First-principles data

Q: What does r2SCAN+rVV10 give for the band of the bend of OH bonded to Si (mixed with the Si-O stretch of OH bonded to Si; motion of the slab's own bonds; 2 modes per cell) at the reacting site before the step O-HfI3* + H → O-HfI2* + HI (earlier: HfI4 binds at O-H and loses I as HI) on α-cristobalite SiO2(101) with 4.9 single silanols per nm² (1.6 nm² cell) (remark: less sure, as it couples to atoms that were held)?
A: The relative contribution of the named vibration to the band is 62 %.